Calculated properties

vdW-DF-cx predicts that Nb$_2$PdTe$_6$ (No. 12) has a net spin moment of 0.00 μ_B/atom.

DFT-r2SCAN gives ZrAu$_2$Cd (No. 225) a net spin moment of 0.00 μ_B/atom.